GaZn₂Y₃ (space group P3̄m1) was studied in DFT-r2SCAN, where its formation energy equals -0.49 eV per atom.
PtY₆P₂Se₃ (space group C2/m) was studied in DFT-r2SCAN, where its formation energy equals -1.90 eV per atom.
Within DFT-r2SCAN, Pt₃Sm₂Ge₅ (space group Ibam) is found to have a permittivity at 633 nm (ε1) of 0.47 and a permittivity at 633 nm (ε2) of 19.
Within r2SCAN shifted to the HSE06 gap, OsRbTeO₆ (space group P312) is found to have a calculated onset above band gap of 0.08 eV, an onset of direct absorption at 10 per μm of 2.38 eV, a direct absorption at 589 nm of 0.00 per μm and an efficiency of an ideal solar cell 0.5 μm thick by direct absorption of 19.0 %.
Within DFT-r2SCAN, Al₅Rh₆Zr (space group Cmmm) is found to have a mean Bader basin volume (Zr) of 11.6 Å³, a mean Bader basin volume (Rh) of 21.3 Å³ and a mean Bader basin volume (Al) of 5.8 Å³.
Tb₅Ge₃B (space group P6₃/mcm) was studied in DFT-r2SCAN, where its nearest neighbours (Tb–B) equals 2.60 Å and its nearest neighbours (Tb–Ge) equals 3.00 Å.
Within r2SCAN+U+rVV10, Ni₂MgCl₆ (space group C2/m) is found to have a magnetic moment of 0.00 μB per atom.
Within DFT-r2SCAN, Zr₂As (space group Pnma) is found to have a mean Bader basin volume (Zr) of 17.7 Å³ and a mean Bader basin volume (As) of 24.4 Å³.
Within DFT-r2SCAN, Lu3Cu4Ge4 (space group Immm) is found to have a plasma frequency of 3.30 eV, a rms Fermi velocity of 6.28 ×10⁵ m/s, a resistivity times mean free path of 30.1 ×10⁻¹⁶ Ω m², a lowest plasma frequency of 2.63 eV, a highest plasma frequency of 4.04 eV and a resistivity times mean free path along best axis of 22.0 ×10⁻¹⁶ Ω m².
PaSrLi₂F₈ (space group I4̄) was studied in DFT-r2SCAN, where its electrons per atom (filled shells, Pa 6d) equals 1.1, its band centre from the valence band top (filled shells, Pa 6d) equals -7.49 eV, its electrons per atom (filled shells, Pa 5f) equals 1.6, its band centre from the valence band top (filled shells, Pa 5f) equals -2.48 eV, its electrons per atom (filled shells, F 2p) equals 5.6 and its band centre from the valence band top (filled shells, F 2p) equals -6.43 eV.
Pd₂ScSi (space group Pnma) was studied in DFT-r2SCAN, where its interband ε2 (0.5 eV) equals 41, its interband ε2 (0.75 eV) equals 33, its interband ε2 (1 eV) equals 31, its interband ε2 (1.25 eV) equals 33, its interband ε2 (1.5 eV) equals 23 and its interband ε2 (2 eV) equals 20.
Within DFT-r2SCAN, Mo₂RuSe₄ (space group P1̄) is found to have an electron density of states mass of 2.1 m_e, an effective density of conduction states at 300 K of 7.8e+19 per cm³, a distance to the next conduction band of 0.21 eV, a hole mass of 1.0 m_e, a hole density of states mass of 1.5 m_e and an effective density of valence states at 300 K of 4.8e+19 per cm³.